Simulation summary

SnHf3CGe3 (P3m1) (on the lattice of SnPb3CGe3) was studied in r2SCAN, where its average distance from each atom to its closest neighbor equals 2.517 angstrom and its mean first-shell distance at the Hf site equals 2.614 angstrom. Within PBEsol, PtAuNi2Si2 (P3m1) is found to have a B_0 of 165 GPa. Within PET-OMat-S (machine-learned potential), MnCo4Ga3 (R-3m) is found to have a V/N of 11.9 Å³/atom. Within LDA, NaBiHf2O6 (Imm2) (+2% uniaxial strain along [001]) is found to have a calculated minimum direct energy gap of 3.498 eV.